DFT results

crystal  case  theory  remark  energy change on moving the solute from an interstitial site in bulk W to the most stable segregation site [eV]
C at the Σ19 (116)[11̄0] symmetric tilt grain boundary in bcc W  Γ = 1/0.62 atoms/nm²  r²SCAN  this method missed its lab check  -2.85